Within rev-vdW-DF2, the reaction chd* → cyclo[CH2CHCHCHCHCH]* + H* on Ru/Si-terminated CsCl-type RuSi(110) (chd: 1,3-cyclohexadiene) (remark: this method missed its lab check) is found to have an activation barrier from the adsorbed reactant of 0.89 eV and an energy of the transition state relative to the gas-phase reactant of -0.64 eV.
the reaction Ru(chd)(CO)* → Ru(chd)* + CO* on Ru(10-11) (chd: 1,3-cyclohexadiene) was studied in r²SCAN+rVV10//rev-vdW-DF2 (remark: the same calculation in rev-vdW-DF2 missed its lab check; the barrier may be far too high, as the path may not begin at the reactant's lowest pose), where its activation barrier from the adsorbed reactant equals 0.99 eV.
SiHCl3* dissociation to SiCl3* and H* on the Co/Si-terminated CoSi(100) surface at a preadsorbed O coverage of 7.7 nm⁻² (1.17 nm² surface supercell) was studied in RPBE//rev-vdW-DF2 (remark: the surface itself rearranges; the layer rearranges into a lower form than its reference; an adsorbed state may be short-lived; it may split as it lands; the layer has a lower arrangement that the search missed; counts from the reactant's rearranged layer; the barrier may be too low, as DFT didn't follow the whole path; the reactant is unbound in this method, so this means little), where its activation barrier from the adsorbed reactant equals 0.73 eV.
Within optB88-vdW//rev-vdW-DF2, MoO2(C2H5)F* → MoO2F* + C2H5* on Mo(110) (remark: the same calculation in rev-vdW-DF2 missed its lab check) is found to have an activation barrier from the adsorbed reactant of 0.36 eV.